Computed values

formula, case, theory, remark, result
interstitial C at the Al3Sc(111)/Ru(0001) coincidence interface, "one solute atom per 0.87 nm², matched at 3:13 surface cells, rotated by 16.1°, Ru strained by 2.7% and 2.7%", RPBE, "the same calculation in r2SCAN missed its lab check; an idealized interface, with no sites tried inside the Ru; the conductor would break within itself first", "change in ideal work of separation per segregant atom, Rice-Wang thermodynamic model, segregant on the Ru fracture surface (negative if embrittling) -0.77 eV"
C at the symmetric Σ7 (21-30)[0001] tilt GB in hexagonal close-packed Ru, 1.64 solute atoms per nm², GGA-PBEsol, the same calculation in r2SCAN missed its lab check, "lowest segregation energy E_seg,min with respect to the most stable solute site in bulk Ru (negative if bound) -1.30 eV"
baddeleyite-type hafnia, "Hf_i center, charge -1, spin 1/2, about C1 symmetry, nucleus: Hf with 6 O at 2.11 to 2.50 Å and 3 Hf at 2.61 to 2.84 Å, part of the defect and with the most spin", DD-PBE0 on HSE06 geometries, "hardly checked against measurements for such a metal; the orbital term is left out, and may be large; the isotropic part lacks core polarization", A_iso(¹⁷⁷Hf) 135 MHz; dipolar ¹⁷⁷Hf hyperfine coupling constant T (A∥ = a_iso + 2T) 29.0 MHz
free-standing (001) slab of polar orthorhombic (Pca21) Hf0.5Zr0.5O2 with 8 cation layers, "polar axis c, Hf and Zr in alternate planes, with 1 × (F⁻ added on the positive face and O replaced by F on the negative face) per 26 Å² cell", HSE06 on r²SCAN+rVV10 geometries, this method missed its lab check; the k-mesh can miss a band edge, ionization energy from the bulk VBM at the positive polar surface 7.58 eV; ionisation energy I from bulk E_v at the surface with negative bound charge 8.26 eV